First-principles data

| compound | space group | system | method | remark | result |
|---|---|---|---|---|---|
| Pd2Au3In | Fddd | neutral vacancy on the indium sublattice (VIn), 36-atom cell, from the pure elements | PBEsol | - | ΔEf 2.3 eV |
| ZrW2MoSe5S3 | Pm | - | GAM | doubtful: it includes the strain energy of another functional's geometry | energy relative to the composition-weighted average of ZrW2MoS8 and ZrW2MoSe8 in their Pmm2 forms 8.390 meV/atom |
| SrMg4La5 | P4/mmm | neutral antisite magnesium on the lanthanum sublattice (MgLa) (13-fold site), 40-atom cell | HSE06 | - | mean density of states in a window of roughly ±0.4 eV centred on EF 0.923 states/eV per atom |
| Y7Co2Te2 | Imm2 | - | PBEsol | - | ΔHf -0.6 eV per atom |
| (110)-oriented MgPtCuIn surface | F-43m | 11.2 Å film | HSEsol | doubtful: it includes the strain energy of another functional's geometry | surface energy σ 1.2 J/m^2 |
| (100)-oriented Y2Rh2Zn surface | C2/c | 4.8 Å film | PBEsol | - | surface energy σ 1.4 J/m^2 |
| kesterite Cu2ZnGeTe4 | - | manganese atom occupying a zinc lattice site (MnZn), 1 in 4 | r2SCAN+rVV10 | - | cell spin magnetic moment 5 μB; highest spin magnetic moment among all atomic sites 4.381 μB |
| RuRh4 | C2/m | - | HSE06 | - | theoretical band-gap energy 0.0 eV |
| (101)-oriented Ti5GeSb2 surface | I4/mcm | 6.9 Å film | r2SCAN | - | surface energy σ 1.6 J/m^2 |
| Ta5Rh4Pd | P4/mmm | - | PET-OMat-S (machine-learned potential) | - | G_Hill 66.46 GPa; Young's modulus (Voigt–Reuss–Hill average) 181.0 GPa; single-crystal elastic constant C11 347.2 GPa; single-crystal elastic constant C12 123.5 GPa; single-crystal elastic constant C13 176.3 GPa; single-crystal elastic constant C33 325.0 GPa |
| ZnSnCSe | I2_12_12_1 | arsenic atom occupying a selenium lattice site (AsSe), 12.5% As | r2SCAN | - | length of lattice vector a 5.201 angstrom; b 5.265 angstrom; unit cell dimension c 11.32 angstrom; average of the 4 shortest interatomic distances from the doping site 2.552 angstrom; change in average atomic volume -0.271 % |
| (110)-oriented Au2Ag3Cu2 surface | Cmmm | 12.0 Å film | SOGGA | - | mean density of states in a window of roughly ±0.2 eV centred on EF 0.292 states/eV per atom |